Computed values

formula & symmetry & system & theory & remark & heat of solution ΔH_sol at the solubility limit [eV] & solute misfit volume [Å³ per solute atom] \\
\hline
Ti6Sn2O & P-3m1 & dilute limit of Si doping & r²SCAN & it replaces Sn & 0.67 & -8.4 \\